formula; space group; case; method; remark; result
ZnInGaO4; R3m; Ag(In), ordered structure, neutral charge state, 2 unpaired electrons, defect concentration 1×10²⁰ cm⁻³; r²SCAN + T-matrix and Boltzmann transport; "this method missed its lab check; leaves out scattering by the defect's spin or reorientation; the change in the bonds probably reaches beyond the atoms calculated; the real, disordered material conducts heat much less well"; "lattice thermal conductivity at 300 K (perpendicular to c) 25.9 W/(m K); lattice thermal conductivity at 300 K (along c) 16.6 W/(m K)"
β-Ga2O3; C2/m; Ni(i), q = +2, 2 unpaired spins, phonon–free-carrier scattering neglected, defect density 1×10²⁰ cm⁻³, b < c < a; PBEsol (partly with r²SCAN force constants) + T-matrix and Boltzmann transport; "the same calculation in r2SCAN missed its lab check on dopants that give free carriers; the defect's scattering is probably a little low; leaves out scattering by the defect's spin or reorientation"; "lattice thermal conductivity at 300 K (along a) 9.92 W/(m K); lattice thermal conductivity at 300 K (along b) 15.5 W/(m K); lattice thermal conductivity at 300 K (perpendicular to a and b) 13.0 W/(m K)"